Computed values

According to r2SCAN+rVV10, cubic Bi4Ca12N3S [Im-3m] has an electrons per atom (filled shells, Bi 6s) of 1.8, a band centre from the Fermi level (filled shells, Bi 6s) of -11.75 eV, an electrons per atom (filled shells, Bi 6p) of 4.9, a band centre from the Fermi level (filled shells, Bi 6p) of -3.25 eV, an electrons per atom (filled shells, N 2p) of 4.9 and a band centre from the Fermi level (filled shells, N 2p) of -3.37 eV.
At the DFT-r2SCAN level, La6Ge2Bi [Immm] shows an electrons per atom (filled shells, Ge 4p) of 2.8, a band centre from the Fermi level (filled shells, Ge 4p) of -2.11 eV, an electrons per atom (filled shells, Bi 6s) of 1.6, a band centre from the Fermi level (filled shells, Bi 6s) of -10.97 eV, an electrons per atom (filled shells, Bi 6p) of 3.6 and a band centre from the Fermi level (filled shells, Bi 6p) of -2.60 eV.
At the r2SCAN+rVV10 level, triclinic C18H15AgN4O4 [P-1] shows an electrons per atom (filled shells, N 2p) of 3.4, a band centre from the valence band top (filled shells, N 2p) of -5.63 eV, an electrons per atom (filled shells, H 1s) of 0.7 and a band centre from the valence band top (filled shells, H 1s) of -6.43 eV.
At the DFT-r2SCAN level, orthorhombic intermetallic Sc5VRu6 [Cmmm] shows an electrons per atom (filled shells, Sc 3d) of 1.8, a band centre from the Fermi level (filled shells, Sc 3d) of -1.90 eV, an electrons per atom (filled shells, V 3d) of 3.7, a band centre from the Fermi level (filled shells, V 3d) of -2.08 eV, an electrons per atom (filled shells, Ru 4d) of 7.5 and a band centre from the Fermi level (filled shells, Ru 4d) of -1.91 eV.